With r2SCAN on HSE06 geometries, we obtain for a nearest-neighbor Mg_Al–Mg_Al pair in theta-aluminum oxide in C2/m, #12 (charge 0, spin 1, on the Al site with 6 O at a mean 1.93 Å and the Al site with 6 O at a mean 1.93 Å, about Ci symmetry, nucleus: Al with 4 O at 1.73 to 1.82 Å, 1.82 Å from the atom with the most spin, mean of 2 alike) an e²qQ/h of ²⁷Al of 8.66 MHz and a Voronoi atomic spin population ρ of -0.004 electrons.
With r2SCAN on HSE06 geometries, we obtain for Fe_Al in aluminum nitride (charge -1, spin 2, about Cs symmetry, nucleus: Al with 4 N at 1.86 to 1.90 Å, 3.05 Å from the atom with the most spin) an e²qQ/h of ²⁷Al of -2.12 MHz and a Voronoi atomic spin population ρ of 0.007 electrons.